Computed values

- rhombohedral In3SnGe2Sb3 [R3, no. 146]: LDA (remark: doubtful: it includes the strain energy of another functional's geometry) energy of mixing from InSnSb and InGeSb in the P3m1 structure 6.416 meV/atom